First-principles data

gallium zinc oxide (amorphous, 5 Ga per 1 Zn), O atom (bonded to 3 Ga; 3.93 Å from the defect) at interstitial H (charge -1; as H on metal; nearest metals Ga at 1.5 Å, Ga at 2.5 Å, Ga at 2.8 Å, Ga at 2.9 Å and Ga at 2.9 Å) | r²SCAN (remark: not checked against measurements; a learned potential made the glass; usually not the lowest form at this charge; includes a lasting rearrangement of the glass; without the cell's charged background, about 0.2 eV higher per unit of positive charge; with the core hole its sign may differ) | initial-state O 1s binding-energy shift (relative to its element's mean in the defect-free film) -0.04 eV | initial-state O 1s binding-energy shift (relative to the same atom without the defect) -0.19 eV
Ge•(Si₂Ge) dangling bond near the relaxed Si0.25Ge0.75(001)/SiO2 boundary, 0.9 Å into the Si0.25Ge0.75 from interface 1, total charge 0, reaction: Ge-H + H2O → Ge-OH + H2 | r2SCAN+rVV10 (remark: one path at one site in one model; an end point may not be fully relaxed; the products have a lower arrangement; not checked against measurements) | reverse barrier 0.95 eV
an extra Si atom in amorphous W50Si20N30, relaxed from the largest voids, mean over sites | PBEsol on r2SCAN geometries (remark: the same calculation in r2SCAN missed its lab check; a learned potential made the glass; the glass settled further at some sites; some hops don't start from their lowest state; single hops understate the barrier to diffusion) | barrier of the easiest single hop 0.86 eV | solution energy at the easiest hop's saddle (against bulk Si) 1.10 eV
uncovered W(100) substrate, one impact of a neutral 25 eV He atom, incident along the normal, on a line that passes 1.45 Å from W at the top and 1.70 Å from W at the top, slab at 0 K, depths below the host's highest atom, negative above it | r2SCAN molecular dynamics (remark: one trajectory, not a mean) | kinetic energy of the projectile (at 13.1 fs) 5.48 eV | kinetic energy of the projectile (at 31.6 fs) 9.84 eV | kinetic energy of the projectile (at 49.7 fs) 10.07 eV | kinetic energy of the projectile (at 67.6 fs) 10.35 eV | kinetic energy of the projectile (at 82.5 fs) 15.58 eV